Simulation summary

| Crystal | Symmetry | Case | Theory | Remark | Result |
|---|---|---|---|---|---|
| titanium substituted for scandium at the coincidence-site-lattice (CSL) interface of Al3Sc(111) and Ru(0001) | - | 1 solute per 0.87 nm², 3:13 surface unit cell match, twist angle 16.1°, Ru strain 2.7% and 2.7% | RPBE | not checked against measurements; an idealized interface, with no sites tried inside the Ru | E_seg,min (from a substitutional site in bulk Al3Sc, negative if bound) -0.31 eV |
| Si2CN4 | Aea2 | Pd on C's site | r²SCAN with HSE06 band edges | - | ZPL energy for electron capture by the 0 charge state 3.07 eV; relaxation energy E_rel (electron capture, initial charge 0) 0.91 eV; mean phonon energy ħω for electron capture at q = 0 75 meV; classical barrier for nonradiative electron capture in the 0 charge state 1.28 eV; emission FWHM at 300 K for electron capture in charge state 0 0.65 eV |